First-principles data

* amorphous Si3N4 surface with 4.3 NH2 nm⁻² and 4.3 NH nm⁻², MoO2Br2 adsorbed, surface cell area 1.16 nm², p = 10 Pa: transition-state theory on optB88-vdW//r2SCAN+rVV10 (remark: not checked against measurements; one patch of a glass that a learned potential made; the slab has a lower form) log10 of the equilibrium site occupancy (fraction of sites) by the intact molecule at 250 °C, neglecting reactions -0.6
* bare ruthenium(0001), Hf(NO3)4 adsorbed on a full inhibitor layer of acetylacetone (enol) (bound by Hacac → C5H7O2* + ½ H2; 2.5 per nm²), surface cell area 1.57 nm², p = 10 Pa: transition-state theory on rev-vdW-DF2//r2SCAN+rVV10 (remark: not checked against measurements; it binds more strongly between the inhibitors; the adsorbed precursor is ionized, so this holds only at about one per cell; with estimated vibrations) log10 of the equilibrium site occupancy (fraction of sites) by the intact molecule at 250 °C, neglecting reactions -6.1
* clean TiN(100), bis(ethylbenzene)molybdenum adsorbed on a full inhibitor layer of ethanol (bound by EtOH → C2H5O* + ½ H2; 6.7 per nm²), surface cell area 1.78 nm², p = 10 Pa: transition-state theory on rev-vdW-DF2//r2SCAN+rVV10 (remark: not checked against measurements; its electronic state is in doubt; with estimated vibrations) log10 of the equilibrium site occupancy (fraction of sites) by the intact molecule at 250 °C, neglecting reactions -9.6
* α-cristobalite SiO2(101) with 4.9 Si-H per nm², HfCl4 adsorbed, 1.63 nm² cell, gas at 10 Pa: transition-state theory on rev-vdW-DF2//r2SCAN+rVV10 (remark: not checked against measurements) log10 of the equilibrium site occupancy (fraction of sites) by the intact molecule at 250 °C, neglecting reactions -9.9
* hydroxylated m-ZrO2(-111) slab carrying 4.5 bridging OH per nm², tricarbonyl(trimethylenemethane)ruthenium adsorbed on a full inhibitor layer of trimethoxy(propyl)silane (bound by Si(nPr)(OMe)3 + H* → SiC5H13O2* + CH4O; 2.3 per nm²), surface cell area 1.33 nm², p = 10 Pa: transition-state theory on r2SCAN+rVV10 (remark: not checked against measurements; with estimated vibrations) log10 of the equilibrium site occupancy (fraction of sites) by the intact molecule at 250 °C, neglecting reactions -9.5
* bare copper(111), (cyclopentadienyl)tris(dimethylamido)hafnium adsorbed on a full inhibitor layer of 1-hexyne (bound by BuCCH → C6H9* + ½ H2; 6.1 per nm²), less one molecule per cell,, surface cell area 1.48 nm², p = 10 Pa: transition-state theory on rev-vdW-DF2//r2SCAN+rVV10 (remark: not checked against measurements; with estimated vibrations) log10 of the equilibrium site occupancy (fraction of sites) by the intact molecule at 250 °C, neglecting reactions -10.3
* bare tungsten(110), (diisopropylamino)silane adsorbed on a full inhibitor layer of butanethiol (bound by BuSH → C4H9* + S* + ½ H2; 2.7 per nm²), surface cell area 1.48 nm², p = 10 Pa: transition-state theory on optB88-vdW//r2SCAN+rVV10 (remark: not checked against measurements; the inhibitors move aside, over an unknown barrier; with estimated vibrations) log10 of the equilibrium site occupancy (fraction of sites) by the intact molecule at 250 °C, neglecting reactions -0.6
* amorphous TiO2 with 4.1×10¹⁴ OH/cm², H2 adsorbed on a full inhibitor layer of butanethiol (bound by BuSH + OH* → C4H9S* + H2O; 2.7 per nm²), surface cell area 1.46 nm², p = 10 Pa: transition-state theory on rev-vdW-DF2//r2SCAN+rVV10 (remark: r2SCAN+rVV10 missed its lab check on layers' densities and losses; one patch of a glass that a learned potential made) log10 of the equilibrium site occupancy (fraction of sites) by the intact molecule at 250 °C, neglecting reactions -7.4
* amorphous Al2O3 with 7.2×10¹⁴ OH/cm², bis(ethylcyclopentadienyl)ruthenium adsorbed on a full inhibitor layer of aniline (bound by aniline + OH* → C6H6N* + H2O; 4.5 per nm²), surface cell area 1.11 nm², p = 10 Pa: transition-state theory on r2SCAN+rVV10 (remark: not checked against measurements; one patch of a glass that a learned potential made; the slab has a lower form; with estimated vibrations) log10 of the equilibrium site occupancy (fraction of sites) by the intact molecule at 250 °C, neglecting reactions -8.6
* AlN(0001) with every outermost Al atom capped, 75% by NH2 and 25% by NH3, pyridine adsorbed, surface cell area 1.00 nm², p = 10 Pa: transition-state theory on r2SCAN+rVV10 (remark: not checked against measurements; the polar slab has an unscreened field) log10 of the equilibrium site occupancy (fraction of sites) by the intact molecule at 250 °C, neglecting reactions -7.4
* amorphous HfO2 with 6.7×10¹⁴ OH/cm², MoCl5 adsorbed on a full inhibitor layer of acetic acid (bound by AcOH + OH* → C2H3O2* + H2O; 6.7 per nm²), surface cell area 1.19 nm², p = 10 Pa: transition-state theory on HSE06-D3(BJ)//r2SCAN+rVV10 (remark: not checked against measurements; one patch of a glass that a learned potential made; with estimated vibrations) log10 of the equilibrium site occupancy (fraction of sites) by the intact molecule at 400 °C, neglecting reactions -4.9
* bare molybdenum(110), tetrakis(dimethylamido)hafnium adsorbed on a full inhibitor layer of bis(dimethylamino)dimethylsilane (bound by SiMe2(NMe2)2 → SiC6H17N2* + ½ H2; 2.0 per nm²), surface cell area 1.54 nm², p = 10 Pa: transition-state theory on rev-vdW-DF2//r2SCAN+rVV10 (remark: not checked against measurements; with estimated vibrations) log10 of the equilibrium site occupancy (fraction of sites) by the intact molecule at 250 °C, neglecting reactions -10.7